DFT results

1. ZrInSn(010) surface (space group Cmcm, orthorhombic): DFT-r2SCAN WF 4.0 eV
2. HfNb₂Mo (space group Immm, orthorhombic): DFT-r2SCAN ΔE_f -0.1 eV/atom
3. Ti₂SnO₆ (space group P3̄1m, trigonal), without spin polarization: DFT-r2SCAN ΔE_f -2.8 eV/atom
4. CrMnB₂(013) surface (space group Amm2, orthorhombic): DFT-r2SCAN surface energy per unit area 3.1 J/m²